First-principles data

amorphous indium-gallium oxide (2:1 In:Ga), In atom (bonded to 5 O and 1 H; to 6 O without the defect; 2.08 Å from the defect) at an O vacancy holding two H (charge +2; as one H on metal and a hydroxyl; the missing O was bonded to 2 In and 1 Ga; nearest metals Ga at 1.9 Å, In at 2.2 Å, In at 2.2 Å, In at 3.4 Å and In at 3.7 Å) by DFT-r2SCAN (remark: such values missed their lab check, which had only other elements; a learned potential made the glass) => quadrupole coupling C_Q of ¹¹⁵In -203 MHz, field-gradient asymmetry η 0.22
amorphous In-Ga-Zn-O (In:Ga:Zn = 2:1:2), In atom (bonded to 4 O at 2.00 to 2.10 Å) (the higher in coupling of 2 such), sample 6, generated by quenching, no defect introduced by r2SCAN with semicore states (remark: such values missed their lab check, which had only other elements; a learned potential made the glass) => quadrupole coupling C_Q of ¹¹⁵In 274 MHz
amorphous In-Ga-Zn oxide (In:Ga:Zn = 3:1:1), In atom (with a share of the trapped electrons; neighbours O at 2.14, 2.14 and 2.17 Å; nearest metal Ga at 2.65 Å; 1.52 Å from the defect) at an O vacancy (charge 0; the missing O was bonded to 1 In and 2 Ga; nearest metals In at 1.5 Å, Ga at 1.6 Å, Ga at 2.4 Å, Zn at 2.7 Å and In at 3.4 Å) by LAK on r2SCAN geometries (remark: such values missed their lab check, which had only other elements; a learned potential made the glass) => quadrupole coupling C_Q of ¹¹⁵In -381 MHz, field-gradient asymmetry η 0.68
amorphous indium-zinc oxide (2:1 In:Zn), In atom (bonded to 6 O at 2.14 to 2.26 Å), sample 3, generated by quenching, no defect introduced by LAK on r2SCAN geometries (remark: such values missed their lab check, which had only other elements; a learned potential made the glass) => quadrupole coupling C_Q of ¹¹⁵In 148 MHz
amorphous In-Ga-Zn-O (In:Ga:Zn = 3:2:1), In atom (bonded to 5 O and 1 H; to 6 O without the defect; 2.23 Å from the defect) at an O vacancy holding one H (charge +1; as H on metal; the missing O was bonded to 3 In and 1 Ga; nearest metals In at 2.1 Å, In at 2.3 Å, In at 2.3 Å, Ga at 2.4 Å and Ga at 3.7 Å) by HSE06 on r2SCAN geometries (remark: such values missed their lab check, which had only other elements; a learned potential made the glass; the sign means little, as η is near 1) => quadrupole coupling C_Q of ¹¹⁵In 302 MHz
amorphous indium-gallium oxide (1:1 In:Ga), In atom (bonded to 5 O; 2.44 Å from the defect) at an O vacancy with one H 3.7 Å away (charge -1; as H on metal; the missing O was bonded to 1 In and 2 Ga; the metals nearest to the vacant site are In at 1.5 Å, In at 2.0 Å, In at 2.4 Å, In at 3.3 Å and Ga at 3.3 Å) by LAK on r2SCAN geometries (remark: such values missed their lab check, which had only other elements; a learned potential made the glass; it may ionize in a larger cell; metals trap two of the electrons, and in HSE06 such forms are almost never as stable as charge +1) => quadrupole coupling C_Q of ¹¹⁵In 363 MHz
amorphous indium-gallium oxide (3:1 In:Ga), In atom (bonded to 5 O; 3.55 Å from the defect) at interstitial H (charge -1; as a hydroxyl; nearest metals In at 2.6 Å, In at 2.6 Å, In at 2.9 Å, In at 3.2 Å and In at 3.5 Å) by HSE06 on r2SCAN geometries (remark: such values missed their lab check, which had only other elements; a learned potential made the glass; metals trap two of the electrons, and in HSE06 such forms are almost never as stable as charge +1; the sign means little, as η is near 1) => quadrupole coupling C_Q of ¹¹⁵In 293 MHz
amorphous-phase In2O3, In atom (bonded to 6 O; 2.54 Å from the defect) at interstitial H (charge +1; as a hydroxyl; nearest metals In at 2.5 Å, In at 2.6 Å, In at 2.7 Å, In at 2.8 Å and In at 2.9 Å) by HSE06 on r2SCAN geometries (remark: such values missed their lab check, which had only other elements; a learned potential made the glass) => quadrupole coupling C_Q of ¹¹⁵In 165 MHz
amorphous In-Ga-Zn-O (In:Ga:Zn = 2:1:3), In atom (bonded to 6 O; 3.74 Å from the defect) at an O vacancy with one H 2.6 Å away (charge -1; as H on metal; the missing O was bonded to 3 In and 1 Zn; the metals nearest to the vacant site are In at 1.8 Å, Zn at 2.3 Å, In at 2.3 Å, In at 2.6 Å and Zn at 2.8 Å) by HSE06 on r2SCAN geometries (remark: such values missed their lab check, which had only other elements; a learned potential made the glass; it may ionize in a larger cell; metals trap two of the electrons, and in HSE06 such forms are almost never as stable as charge +1) => quadrupole coupling C_Q of ¹¹⁵In -217 MHz
amorphous indium-zinc oxide (5:1 In:Zn), In atom (bonded to 6 O; to 5 O without the defect; 2.86 Å from the defect) at interstitial H (charge -1; as a hydroxyl; nearest metals In at 2.5 Å, In at 2.5 Å, In at 2.6 Å, In at 2.9 Å and In at 2.9 Å) by LAK on r2SCAN geometries (remark: such values missed their lab check, which had only other elements; a learned potential made the glass; the structure isn't a minimum in HSE06; it may ionize in a larger cell; metals trap two of the electrons, and in HSE06 such forms are almost never as stable as charge +1; includes a lasting rearrangement of the glass) => quadrupole coupling C_Q of ¹¹⁵In -169 MHz
amorphous indium-gallium oxide (1:2 In:Ga), In atom (bonded to 5 O at 2.11 to 2.18 Å), sample 8, generated by quenching, no defect introduced by r2SCAN with semicore states (remark: such values missed their lab check, which had only other elements; a learned potential made the glass) => quadrupole coupling C_Q of ¹¹⁵In 293 MHz
amorphous phase of InGaZnO4 (3 K/ps quench), In atom (bonded to 6 O; 3.49 Å from the defect) at interstitial H (charge -1; as H on metal; nearest metals Ga at 1.8 Å, In at 1.9 Å, Ga at 2.6 Å, In at 2.8 Å and Zn at 3.5 Å) by LAK on r2SCAN geometries (remark: such values missed their lab check, which had only other elements; a learned potential made the glass; usually not the lowest form at this charge; includes a lasting rearrangement of the glass; the sign means little, as η is near 1) => quadrupole coupling C_Q of ¹¹⁵In 93 MHz